Calculations on an O atom (in a molecule with no bond to the surface; bonded to H and C; donating an H bond to O) of intact adsorbed EtCOOH on amorphous SiO2 with 4.1 OH groups/nm² (coverage 0.69 per nm²) with r2SCAN on r2SCAN+rVV10 geometries (remark: one small patch, and a learned potential made the glass; the surface is metastable, as it has a lower form) yield a Bader effective charge of oxygen in the ground state of -1.26 e, a Q_Bader of O (final state, incl. core-hole charge) of -0.80 e and an increase in the adsorbate's Bader electron population with the core hole (an overestimate of the charge transfer) of 0.09.
With RPBE//rev-vdW-DF2, we obtain for dissociation of adsorbed HF into F* and H* on Rh(111) at a F precoverage of 13.9 nm⁻² (1.01 nm² cell) (remark: an adsorbed atom has sunk below the surface; the products may have a lower form, or attract) an Ea,rev (from separately adsorbed products) of 0.00 eV.
With transition-state theory on rev-vdW-DF2//r2SCAN+rVV10, we obtain for the reaction Ru(acac)2(CO)2 → Ru(acac)(CO)2* + acac* (Ru(acac)2(CO)2 = bis(acetylacetonato)dicarbonylruthenium) on bare Ru(0001) (1.57 nm² cell, gas at 10 Pa) (remark: this method missed its lab check on sticking probabilities; a higher saddle may lie on the way; crowded by its periodic images; the adsorbed molecule has a nearly broken bond; with estimated vibrations) a log10(k/s⁻¹) from the adsorbed state at 250 °C of 6.0.
Calculations on an O atom (neighbours In at 2.06 Å (which has 5 O), In at 2.07 Å (6 O), In at 2.12 Å (5 O), Zn at 2.48 Å (5 O)) in amorphous In-Ga-Zn oxide (In:Ga:Zn = 4:1:1) (defect-free, quenched sample 4, 1 eV broadening, energy scale calibrated to ZnO's measured peak) with r2SCAN with half a core hole (remark: not checked against measurements; a learned potential made the glass) yield a cross section at the 1st of 3 maxima in the O K-edge NEXAFS spectrum of 1.10 Mb, an absolute height of the 2nd of 3 peaks in the oxygen K-edge absorption spectrum of 0.87 Mb and an O K-edge NEXAFS cross section at the 3rd of 3 maxima of 0.83 Mb.
Calculations on the pre-reaction complex of the gas-phase protolysis NbF5 + H2O2 → Nb(OOH)F4 + HF (singlet) with ωB97X-D3(BJ) yield a H-F internuclear distance for the bond formed in going from reactants to products of 1.92 Å and a Mayer bond order for the hydrogen–fluorine bond established in the course of the reaction of 0.04.
Calculations on the gas-phase dissociative electron attachment e⁻ + GeMe(NMe2) → GeMe⁻ + NMe2 with ωB97M-V//ωB97X-D3(BJ) (remark: not checked against measurements) yield a thermochemical onset at 0 K of 2.53 eV.
Calculations on atomic H adsorbed on Si-terminated TaSi2(10-12) with rev-vdW-DF2 (remark: this method missed its lab check) yield a reaction energy of formation from gaseous H2 of -0.36 eV.
Calculations on the reaction Ta(NH)I3* → Ta(NH)I2* + I* on N-terminated ε-TaN(10-11) with harmonic transition-state theory on rev-vdW-DF2 (remark: this method missed its lab check on barriers; an earlier saddle may be higher; a reactant or product has no intact minimum) yield a log10 of the site-normalized backward rate constant in s⁻¹ at unit coverages, 300 °C of 6.1.
Calculations on a Zn atom (bonded to 4 O at 1.94 to 2.09 Å) (the higher in coupling of 2 such) in indium zinc oxide (amorphous, 1 In per 1 Zn) (defect-free, quenched sample 1) with HSE06 on r2SCAN geometries (remark: such values missed their lab check; a learned potential made the glass) yield a QCC C_Q for Zn-67 of 27.4 MHz.
Calculations on gas-phase negative ion formation via e⁻ + CrO2F2 → CrOF2⁻ + O with B2GP-PLYP-D3(BJ)//ωB97X-D3(BJ) (remark: not checked against measurements; the double hybrid and the other functionals disagree) yield a thermochemical onset at 0 K of 3.46 eV.
Calculations on an O atom (neighbours Zn at 1.95 Å (which has 4 O), In at 2.08 Å (5 O), Ga at 2.15 Å (5 O), Zn at 2.18 Å (5 O)) in amorphous In-Ga-Zn-O (In:Ga:Zn = 2:1:2) (defect-free, quenched sample 2, 1 eV broadening, energy scale calibrated to ZnO's measured peak) with r2SCAN with a full core hole (remark: such values missed their lab check; a learned potential made the glass) yield an onset energy of the oxygen K-edge NEXAFS spectrum at the 0.25 Mb level of 531.27 eV, an O K-edge XAS centroid (528–548 eV) of 538.58 eV, an O K-edge XAS peak position (1st of 4 peaks) of 534.8 eV, a position of the 2nd of 4 oxygen K-edge absorption peaks of 537.1 eV, an oxygen K-edge NEXAFS peak position (3rd peak out of 4) of 540.4 eV and an energy of the 4th of 4 peaks in the oxygen K-edge X-ray absorption spectrum of 545.2 eV.
With rev-vdW-DF2, we obtain for dissociation of adsorbed SiF3I into SiF3* and I* on Si-terminated t-WSi2(112) (tetragonal) a breaking Si-I bond distance at the TS of 2.54 Å, a magnitude of the TS imaginary frequency with the slab atoms held fixed of 69 cm-1, a q_ads(TS), net Bader charge of -0.25 e and a ZPE(TS) − ZPE(reactant state) of -0.02 eV.
With r2SCAN+rVV10, we obtain for O3 on clean Pt(111) (coverage 0.94 per nm², reacted: split into O2 (on Pt) and O (on Pt), 1 O-O bond opened) (remark: this method missed its lab check; other products may be lower) a reactive adsorption energy E_ads vs. gas-phase adsorbate (more negative = stronger binding) of -3.89 eV.
With PBEsol on r2SCAN geometries, we obtain for one impact of a neutral 25 eV Cl atom on clean monoclinic HfO2(-111) surface (incident along the normal, aimed at a point 0.1 Å from the highest Hf atom, on a line that passes 1.69 Å from O at the top and 0.10 Å from Hf 0.9 Å below the top, slab at 0 K) (remark: not checked against measurements; one trajectory, not a mean; too near zero to tell its sign) an E_final − E_initial (relaxed slab + outgoing species at rest vs. untouched slab + free projectile) of 0.11 eV.
With HSE06 on r2SCAN geometries, we obtain for an O atom (bonded to 3 Ga; 2.46 Å from the defect) at interstitial H (charge -1; as H on metal; nearest metals Ga at 1.6 Å, Ga at 2.5 Å, Ga at 2.6 Å, Ga at 2.8 Å and Ga at 3.7 Å) in am-Ga2O3 (remark: such values missed their lab check; a learned potential made the glass; usually not the lowest form at this charge; includes a lasting rearrangement of the glass) a C_Q (e²qQ/h) of ¹⁷O of 5.25 MHz.
With LDA on r2SCAN+rVV10 geometries, we obtain for B substituting for Al at the 180° domain wall on (21-30) in wurtzite AlN (an IDB* with a kink every 2½ cells, whose step moves those kinks, at -2% biaxial strain across the polar axis, charge 0, one defect per 81 Å² of wall) (remark: not checked against measurements) a defect binding energy at the domain wall, where positive values favor binding of 0.287 eV and a magnitude of the energy change of the defect from one domain to the other of 0.000 eV.
With ωB97M-V//ωB97X-D3(BJ), we obtain for the gas-phase dissociative electron attachment e⁻ + TaH2F3 → TaH2F2⁻ + F (remark: not checked against measurements; a ground state's spin is unsure) a thermochemical onset at 0 K of 5.02 eV.
With PBE0-D3(BJ)//ωB97X-D3(BJ), we obtain for dissociative ionization of gaseous NbF5(AsH3) by electron impact to give NbF5 + AsH3⁺ + 2 e⁻ (remark: not checked against measurements) a thermochemical onset at 0 K of 10.06 eV.
Calculations on NH3* + Br* → NH2* + HBr* on Mo(110) (3.6 Br/nm² precoverage) (1.12 nm² cell) with rev-vdW-DF2 yield a breaking N-H bond distance at the TS of 2.31 Å, a d(H–Br) at the transition state for the incipient bond of 1.49 Å, a magnitude of the TS imaginary frequency with the slab atoms held fixed of 73 cm-1, a q_ads(TS), net Bader charge of -0.54 e and a ZPE(TS) − ZPE(reactant state) of -0.17 eV.
Calculations on the reaction SiH2Cl2(g) → SiH2Cl* + Cl* (dissociative adsorption; SiH2Cl goes to the Ge atom and Cl to the Si atom) at two neighbouring rebonded atoms at a step's foot (bare Si and bare Ge) on otherwise H-covered Si(001)-2×1 with rebonded SB steps (4.73 nm² cell) with transition-state theory on HSE06-D3(BJ)//r2SCAN+rVV10 (remark: r2SCAN+rVV10 missed its lab check on barriers; a barrierless path may exist) yield a decadic logarithm of the rate per available site in 1/s, from the gas phase over the barrier, at 1 Torr and 600 °C of 4.3, a decadic logarithm of the rate per available site in 1/s, from the gas phase over the barrier, at 1 Torr and 800 °C of 3.8 and a decadic logarithm of the rate per available site in 1/s, from the gas phase over the barrier, at 1 Torr and 1000 °C of 3.6.
With PBEsol + defect scattering theory, we obtain for aluminum substituting for nickel in Ni2Si in Pnma, no. 62 (the 4c Ni site whose nearest neighbor is Si at 2.32 Å) (remark: not checked against measurements) an orientationally averaged specific residual resistivity (dilute limit) of 14.5 μΩ cm per at.%.
Calculations on cerium substituting for aluminum in wurtzite AlN (charge +1) with r²SCAN yield an on-site spring constant k_min of cerium in the most compliant direction of 20.1 eV/Å², an on-site force constant of Ce along the intermediate principal axis of 21.7 eV/Å² and an on-site force constant of Ce along the stiffest direction of 21.7 eV/Å².
With LAK on r2SCAN geometries, we obtain for an O atom (bonded to 2 Ga and 1 Zn; 2.92 Å from the defect) at an O vacancy holding one H (charge -1; as H on metal; the missing O was bonded to 1 Ga and 2 Zn; nearest metals Ga at 1.8 Å, Zn at 2.0 Å, Zn at 2.7 Å, Ga at 3.0 Å and Ga at 3.3 Å) in a-InGaZnO4 (cooling rate 3 K/ps) (remark: such values missed their lab check; a learned potential made the glass; metals trap two of the electrons, and in HSE06 such forms are almost never as stable as charge +1; includes a lasting rearrangement of the glass) a C_Q (e²qQ/h) of ¹⁷O of 5.32 MHz.
With r2SCAN ΔSCF on r2SCAN+rVV10 geometries, we obtain for a surface Ru atom (bonded to 6 Al and 4 Ru, and to C and O of the adsorbate; 0.1 Å above the adsorbate-free surface's top heavy atom) beside intact adsorbed acetic acid on bare RuAl(110) surface (coverage 1.00 per nm²) (remark: its lab check passed, but had no case like this; its calibration, in a metal, may not carry over) a Ru 3d5/2 binding energy (referenced to the Fermi level, calibrated to one measured line) of 279.12 eV.